DFT results

We ran LAK on r²SCAN geometries on an O atom (bonded to 2 In, 1 Ga and 1 Zn; 3.49 Å from the defect) at an O vacancy (charge +2; the missing O was bonded to 2 Ga and 1 Zn; nearest metals Zn at 2.0 Å, Ga at 2.2 Å, Ga at 2.3 Å, Ga at 2.5 Å and Ga at 3.3 Å) in amorphous In-Ga-Zn-O (In:Ga:Zn = 2:1:1) (remark: such values missed their lab check; a learned potential made the glass) and found that its oxygen-17 quadrupolar coupling C_Q is 2.14 MHz.

We ran r²SCAN on an O atom (bonded to 2 In and 1 Ga; 2.67 Å from the defect) at an O vacancy (charge +2; the missing O was bonded to 1 In and 3 Zn; nearest metals Zn at 2.2 Å, In at 2.2 Å, Zn at 2.4 Å, Zn at 2.5 Å and Zn at 3.3 Å) in amorphous InGaZnO4 (remark: such values missed their lab check; a learned potential made the glass) and found that its oxygen-17 quadrupolar coupling C_Q is 5.66 MHz and its EFG tensor asymmetry is 0.10.